Simulation summary

Formula, Space group, Case, Method, Remark, Result
the gas-phase ligand exchange Ga(CH3)3 + BBr3 → Ga(CH3)2Br + BBr2CH3, -, -, ωB97M-V//ωB97X-D3(BJ), not checked against measurements, molar reaction enthalpy ΔrH at T = 298 K -113.2 kJ mol⁻¹; Gibbs free energy change for the reaction at 100 °C and 1 bar -117.5 kJ mol⁻¹; Gibbs free energy change for the reaction at 200 °C and 1 bar -118.6 kJ mol⁻¹; Gibbs free energy change for the reaction at 300 °C and 1 bar -119.6 kJ mol⁻¹; Gibbs free energy change for the reaction at 400 °C and 1 bar -120.6 kJ mol⁻¹
amorphous HfO2 with 6.7 OH groups/nm², -, "N atom (bonded to 2 H and C, and to Hf of the surface) of intact adsorbed MeNH2, surface coverage 0.84 nm⁻²", PBEsol ΔSCF on r2SCAN+rVV10 geometries, "not checked against measurements; one small patch, and a learned potential made the glass", core-level N 1s binding-energy shift (relative to N bonded to 2 H and C in gaseous MeNH2) -0.29 eV
Si2Cl6 on (010)-oriented ScSi with a mixed Sc/Si terminating layer (crystal axes chosen so that c < a < b), -, -, rev-vdW-DF2, "this method missed its lab check; some starts fell apart, so it may be short-lived", "energy of adsorption (negative = exothermic) -3.79 eV; ΔEf (vs. HCl(g), SiH4(g), H2(g)) -8.53 eV"
organosilicate glass (SiCOH) with one methyl group to three Si (modelled as Si30C10O55H30), -, "reaction Si-O + HBr → Si-Br + H-O of one molecule with one Si-O bond, at one 1.62 Å bond picked as typical, with the attacked Si bonded to 4 O, and the leaving O to 2 Si at an angle of 137° to the bond", PBE0-D3(BJ) on r2SCAN+rVV10 geometries, the glass is a bond-switching model; the attacked bond doesn't fully break, theoretical Eg(Γ) at the transition state 6.68 eV; theoretical Eg(Γ) of the product cell 6.63 eV
process Hf(NH)F3(a) → Hf(HF)NF2(a) at the Hf/N-terminated HfN(100) surface, -, -, r2SCAN+rVV10//rev-vdW-DF2, this method puts whole depositions too far uphill, reaction energy with each species adsorbed separately 3.18 eV
bare GaP (001) slab with a mixed-dimer 2×4 reconstruction, -, "reaction Ga(C2H5)3(g) → Ga(C2H5)2* + C2H5* (dissociative adsorption; Ga(C2H5)2 goes to the P atom and C2H5 to the Ga atom) at the two atoms of one dimer (bare Ga and bare P), cell cross-section 2.36 nm² parallel to the surface", RPBE//r2SCAN+rVV10, r2SCAN+rVV10 missed its lab check on barriers, activation barrier relative to the adsorbed state 0.21 eV; ETS relative to separated reactants 0.24 eV; activation energy for the back reaction 0.92 eV; energetic span of the reaction path (largest rise from any state to a later one) 0.24 eV
aqueous-phase hydrolysis of the Si-Ge linkage by water in the Si(GeH3)(OH)2-GeH3 cluster representing SiGe, -, "without additional explicit water molecules, etchant 1 mol L⁻¹, direct path (no adduct)", LC-ωPBE-D3(BJ)/SMD//B3LYP-D4, this method missed its lab check, "Gibbs energy change ΔG for forming the prereaction complex from the separated reactants at 25 °C 7.1 kJ mol⁻¹; Gibbs free energy of the transition state (Si–O formation, Si–Ge cleavage and H transfer) relative to the separated reactants at 25 °C 143.0 kJ mol⁻¹; Gibbs energy ΔG of the post-reactive complex relative to the reactants at infinite separation (25 °C) -80.6 kJ mol⁻¹"
isolated H adatom on Pt(100), -, -, r2SCAN+rVV10, -, "minimum adatom–Pt distance at the TS of the lowest-barrier hop 1.56 Å; transition-state height above the clean surface's topmost atom, for the lowest-barrier hop 1.55 Å; Bader charge at the transition state of the lowest-barrier hop 0.02 e; magnitude of the adatom's Hirshfeld spin moment at the transition state of the lowest-barrier hop 0.00 μB"
isolated slab with 4 metal-atom layers built from bulk ferroelectric Pca21 ZrO2 in the (100) orientation, -, "polar c axis, 2 O replaced with F (2 F per O) on each face of a 26 Å² surface cell", r2SCAN+rVV10, not checked against measurements; the bare film is only metastable, "reaction energy relative to the bare film per O replaced by 2 F, consuming HF and releasing H2O (negative if favorable) -2.599 eV; ionisation energy change ΔIE from the bare film (bulk band-edge reference, two-face average) 1.51 eV"
breaking of the silicon-silicon bond in SiH2(SiH3)-SiH3 (a molecular model of silicon) by the HF2⁻ ion in water, -, "microsolvated by 2 extra waters, 1 mol/L etchant, associative route", DLPNO-CCSD(T)/CBS//B3LYP-D4 plus ωB97M-V/SMD solvation, this method missed its lab check, "Gibbs energy change ΔG for forming the prereaction complex from the separated reactants at 25 °C 31.7 kJ mol⁻¹; G_rel of the 1st TS (forming Si–F bond, 25 °C, zero at separated reactants) 78.3 kJ mol⁻¹; relative Gibbs energy of intermediate 1 (adduct, 25 °C, separated reactants = 0) 71.4 kJ mol⁻¹; Gibbs free energy of the second intermediate (bond cleaved, new group on the central atom) relative to the separated reactants at 25 °C 104.0 kJ mol⁻¹; ΔG of TS3 vs. separated reactants (Si-O bond forming, 2 H transfers, 25 °C) 113.0 kJ mol⁻¹; Gibbs energy ΔG of the post-reactive complex relative to the reactants at infinite separation (25 °C) -63.7 kJ mol⁻¹"
bare Ta(110), -, "Br atom (bonded to 4 Ta of the surface) of reacted HBr (split into Br (on Ta) and H (on Ta)), coverage 0.81 per nm²", PBEsol ΔSCF on r2SCAN+rVV10 geometries, other products may be lower, "Br 3d5/2 BE (vs. EF, one-point calibration to experiment) 70.13 eV"
"hydroxylated α-Al2O3(0001), with 15.3 bridging OH per nm²", -, "band of the Al-O stretch of OH bonded to two Al and Hf (the higher in wavenumber of 2 such; one mode per cell) at the reacting site after the step O-H* + O-HfCl3* → (O)2HfCl2* + HCl (earlier: HfCl4 binds at O-H and loses Cl as HCl), 1.4 nm² cell", GGA-PBEsol, "not checked against measurements; the product may have lower forms; less sure, as it couples to atoms that were held", IIR per cell (E ⊥ surface) 8.3 km/mol
inward diffusive transport of F at the mixed Co–Si termination of CoSi2(110), -, "1.2 F/nm², most stable site at depth ≤ 2.15 Å → most stable site at 2.15–4.3 Å depth", rev-vdW-DF2, "not checked against measurements; not the effective barrier, as the route passes a lower minimum that would trap the atom", "saddle-point energy relative to the initial site, ZPE not included 0.24 eV"
BiSbTe3, P2/m, "Ge on Te's site, an ordered alloy, on the 2n site with 1 Sb + 2 Bi neighbours at a mean 3.04 Å", DD-RSH-CAM, a further charge may be stable; this method missed its lab check, highest stable charge state 0.00 e; minimum stable charge state -2 e
amorphous In-Zn oxide (In:Zn = 1:2), -, "O atom (bonded to 2 In and 2 Zn; 3.08 Å from the defect) at an O vacancy (charge 0; the missing O was bonded to 4 Zn; nearest metals Zn at 1.6 Å, Zn at 1.7 Å, Zn at 1.8 Å, Zn at 2.4 Å and Zn at 3.4 Å)", LAK on r2SCAN geometries, such values missed their lab check; a learned potential made the glass, NQCC C_Q for ¹⁷O -2.01 MHz
"MoF6 + GeH3 → MoF5 + GeH3F (abstraction, gas phase)", -, -, ωB97X-D3(BJ), -, 298 K reaction entropy at 1 bar 35.7 J/(mol K); ZPE contribution to the enthalpy of reaction 4.7 kJ mol⁻¹
Ir3Ta, Pm-3m, "cleavage on the (111) plane, L12 structure, cut between atomic planes 2.25 Å apart, with Ir and Ta outermost on both sides", r2SCAN+rVV10 on r2SCAN geometries, not checked against measurements, "work of cleavage into two relaxed (1×1) surfaces 6.66 J m⁻²; ideal work of separation W_sep to create two unrelaxed surfaces 6.93 J m⁻²; critical stress σc for rigid cleavage, estimated at the r²SCAN peak-stress opening 47.2 GPa"
reaction Ru(Me-amd)2(CO)2* → Ru(Me-amd)(CO)2* + Me-amd* on Al-terminated RuAl(100) precovered with 14.9 Al per nm², -, "1.61 nm² cell, Me-amd: N,N'-dimethylacetamidinate", harmonic transition-state theory on RPBE//rev-vdW-DF2, "the surface itself rearranges; the layer is metastable; DFT didn't follow the whole path; may be too fast, as any rise to the separated fragments isn't counted", "log10 γ at 300 °C, γ = reaction probability per gas-surface collision -25.4"
amorphous In-Ga-Zn oxide (In:Ga:Zn = 1:3:2), -, "O atom (bonded to 1 Ga and 2 Zn; to 1 Ga and 3 Zn without the defect; 2.96 Å from the defect) at an O vacancy holding two H (charge 0; as two H on metals; the missing O was bonded to 2 Ga and 2 Zn; nearest metals Zn at 1.9 Å, Ga at 2.0 Å, Ga at 2.1 Å, Zn at 2.4 Å and Zn at 3.4 Å)", HSE06 on r2SCAN geometries, such values missed their lab check; a learned potential made the glass, NQCC C_Q for ¹⁷O 3.92 MHz
"H2O2/F⁻ oxidation of the Ge-Ge bond in GeH(OH)2-GeH3, a cluster model of germanium, in water", -, "3 extra waters included explicitly, relative to the preassociated etchant at 1 M, multistep oxidation path", LC-ωPBE-D3(BJ)/SMD//B3LYP-D4, this method missed its lab check, "Gibbs energy change ΔG for forming the prereaction complex from the separated reactants at 25 °C 18.3 kJ mol⁻¹; G(TS1) − ΣG(isolated reactants) at 25 °C (Ge–O bond formation and 2 H transfers) 73.3 kJ mol⁻¹; ΔG(INT) vs. separated reactants (adduct, 25 °C) 61.0 kJ mol⁻¹; G_rel of TS2 (Ge–O formation + Ge–Ge scission + O–O scission + H transfer, 25 °C, zero at isolated reactants) 153.8 kJ mol⁻¹; Gibbs energy ΔG of the post-reactive complex relative to the reactants at infinite separation (25 °C) -368.1 kJ mol⁻¹"
Ge, -, "S–In complex (S_Ge–In_Ge), energetically preferred configuration in each charge state", DD-r2SCAN, -, "relaxation volume ΔV_rel of the +1 charge state, Fermi energy at the valence band edge 11.6 Å³; V_rel (q = +1, EF = CBM) 19.3 Å³; biaxial strain coefficient of the formation energy ((001) plane, tensile strain positive) in charge state +1, Fermi energy at the valence-band maximum -69 meV/%; strain sensitivity of the defect formation energy under [110] uniaxial tensile stress, signed minimum over orientations (q = +1, Fermi level at VBM) -39 meV/%; strain coefficient of the formation energy (tension positive) for uniaxial loading along [110] with free lateral relaxation, most positive over orientations, charge +1, Fermi level at EV -29 meV/%"
Re_5 cluster on the clean TiC(100) surface, -, minimum-energy piled-up or vertical arrangement, r2SCAN+rVV10, -, "smallest Re-Re separation within the cluster 2.48 Å; shortest bond length to surface C 1.93 Å; net Bader charge of the cluster 0.48 e; net Hirshfeld spin moment of the cluster 2.3 μB; cluster–support adhesion energy, E_adh (gas-phase cluster fixed in the adsorbed geometry as reference, positive for binding) 14.03 eV"
MgZn7Se8, F-43m, "interstitial K, an ordered alloy", HSE, a lower state may be missing; this method missed its lab check, highest stable charge state 1 e; minimum stable charge state 0.00 e
"β-Si3N4(0001) (clean, reconstructed surface)", -, "one impact of a neutral 50 eV Ar atom, angle of incidence 55° (normal = 0°), 0.82 Å from N 0.5 Å below the top and 1.53 Å from Si 1.9 Å below the top, 0 K", r2SCAN molecular dynamics, "not checked against measurements; one trajectory, not a mean", exit energy of the reflected Ar 4.29 eV; scattered Ar energy normalized to its incident energy 8.6 %; Ar reflection angle (from the surface normal) 15 °; scattering angle of reflected Ar relative to the incident direction 114 °
amorphous In-Zn-O with In:Zn = 1:3, -, "O atom (bonded to 3 In and 2 Zn; to 2 In and 2 Zn without the defect; 3.72 Å from the defect) at an O vacancy with one H 3.4 Å away (charge -1; as H on metal; the missing O was bonded to 3 In and 1 Zn; the metals nearest to the vacant site are In at 1.7 Å, Zn at 2.0 Å, Zn at 2.2 Å, Zn at 2.7 Å and Zn at 3.0 Å)", HSE06 on r2SCAN geometries, "such values missed their lab check; a learned potential made the glass; it may ionize in a larger cell; metals trap two of the electrons, and in HSE06 such forms are almost never as stable as charge +1", NQCC C_Q for ¹⁷O -1.44 MHz
an N dangling bond (backed by three Ga) with Se in place of the N near the interface of Si3N4 on the polar faces of GaN, -, "1.1 Å into the GaN from interface 2, the N face, (000-1), of GaN against Si3N4", r²SCAN, one site in one model; a metastable level in HSE06; the carrier is trapped on other atoms nearby; the same calculation in HSE06 missed its lab check, defect transition level (+1/0) above EV of GaN 0.76 eV
2H-MoTe2, -, Sc atom occupying a Mo lattice site (Sc_Mo), HSE, less sure for a partly filled d or f shell; not checked against measurements, (0/-1) thermodynamic transition level above the valence band edge 0.41 eV; (0/-1) thermodynamic transition level below the conduction band edge 0.80 eV; (-1/-2) thermodynamic transition level above the valence band edge 0.78 eV; (-1/-2) thermodynamic transition level below the conduction band edge 0.43 eV
3C-SiC, -, "vacancy–C complex (V_Si–C_Si), 3C polytype, charge -1, Cs symmetry, local vibrational mode: the highest of 3, mostly of atoms other than the defect's C, in a phonon gap", HSE06 at r2SCAN's lattice, "its lab check passed, but had no case like this", harm. freq. 724 1/cm
h-BN, -, "C atom occupying a N lattice site (C_N), μ_tot(q = 0) = 1 μB, μ_tot(q = -1) = 0 μB", DD-r2SCAN, such values missed their lab check, "vertical optical emission energy, conduction band to defect, charge 0 before capture 3.18 eV; vertical photoionization energy for electron emission from charge state -1 4.08 eV; Eem^vert (h⁺ capture, initial q = -1) 2.65 eV; optical ionization energy (vertical) for hole detrapping from charge 0 3.56 eV"
cation-codoped polar orthorhombic Hf0.5Zr0.5O2 containing Ba (6.25% of cation sites) and Ta (12.5% of cation sites), -, "zero stress, single Hf13Zr13Ta4Ba2O64 SQS cell, homogeneous polarization switching with polar and spacer layers interchanged", HSE06 on r2SCAN+rVV10 geometries, "not checked against measurements; may be too low, as this method's own top may lie elsewhere; another path to the same state is lower", switching barrier Eb 12.1 meV per formula unit
a-InGaZnO4 (cooling rate 270 K/ps), -, "O atom (neighbours Ga at 1.80 Å (which has 4 O), Ga at 1.91 Å (5 O), In at 2.18 Å (5 O); 1.93 Å from the defect) at an O vacancy (charge +2; the missing O was bonded to 1 In, 2 Ga and 1 Zn; nearest metals Ga at 2.1 Å, In at 2.2 Å, Ga at 2.3 Å, Zn at 2.4 Å and Ga at 3.6 Å), 1 eV line broadening, absolute energy scale set by the measured peak of ZnO", LAK with a full core hole on r2SCAN geometries, such values missed their lab check; a learned potential made the glass, O K-edge onset energy (σ = 0.25 Mb) 532.42 eV; intensity-weighted mean energy of the O K-edge absorption (528–548 eV) 538.27 eV; O K-edge absorption peak energy (single peak) 534.3 eV
Ga vacancy near the interface of an Al2O3 layer on an In0.5Ga0.5As(110) substrate, -, "1.0 Å into the In0.5Ga0.5As from interface 1, the upper (110) face of In0.5Ga0.5As against Al2O3, at a site bonded to 3 As + 1 O, Fermi level at the VBM of In0.5Ga0.5As, against α-Ga", r²SCAN, one site in one model; includes a wider rearrangement of the stack; the carrier is trapped on other atoms nearby; not checked against measurements, formation energy of the -2 charge state 2.82 eV